Simulation summary

formula & case & functional & remark & electric quadrupole coupling constant C_Q of the ²H nucleus [MHz] & EFG asymmetry parameter η \\
\hline
InGaZnO4 with an amorphous structure & H atom (of a hydroxyl; nearest O at 0.996 and 1.80 Å; its O has Ga at 1.96 Å (which has 5 O), Zn at 2.12 Å (4 O), In at 2.40 Å (5 O)) at interstitial H (charge +1; as a hydroxyl; nearest metals Ga at 2.5 Å, Zn at 2.6 Å, Zn at 2.7 Å, In at 2.7 Å and Zn at 3.1 Å) & HSE06 on r²SCAN geometries & such values missed their lab check, which had only other elements; a learned potential made the glass & 0.207 & 0.05 \\
amorphous InGaO_x (In/Ga = 1/1) & H atom (neighbours In at 1.83 Å (which has 5 O); nearest O at 2.53 and 2.68 Å) at interstitial H (charge -1; as H on metal; nearest metals In at 1.8 Å, Ga at 2.3 Å, Ga at 2.9 Å, In at 3.0 Å and Ga at 3.2 Å) & LAK on r²SCAN geometries & such values missed their lab check, which had only other elements; a learned potential made the glass; usually not the lowest form at this charge & 0.044 & 0.16 \\
amorphous In-Zn oxide (In:Zn = 1:3) & H atom (neighbours Zn at 1.64 Å (which has 3 O), Zn at 1.65 Å (3 O); nearest O at 2.65 and 2.74 Å; H at 2.18 Å) at an O vacancy holding two H (charge 0; as two H on metals; the missing O was bonded to 1 In and 3 Zn; nearest metals Zn at 2.1 Å, Zn at 2.1 Å, Zn at 2.3 Å, In at 2.3 Å and Zn at 3.2 Å) & r2SCAN & such values missed their lab check, which had only other elements; a learned potential made the glass & 0.074 & 0.35 \\
amorphous oxide with a metal composition of In:Ga:Zn = 1:2:1 & H atom (of a hydroxyl; nearest O at 0.978 and 2.04 Å; its O has Ga at 2.07 Å (which has 5 O), In at 2.23 Å (6 O), In at 2.25 Å (5 O)) at interstitial H (charge +1; as a hydroxyl; nearest metals Ga at 2.5 Å, In at 2.7 Å, Zn at 2.7 Å, In at 2.9 Å and Ga at 2.9 Å) & HSE06 on r²SCAN geometries & such values missed their lab check, which had only other elements; a learned potential made the glass & 0.258 & 0.05 \\